Simulation summary

Formula	Space group	Theory	Incompressibility [GPa]
ordered YMg0.8Zn0.2	No. 123	DFT (r2SCAN)	47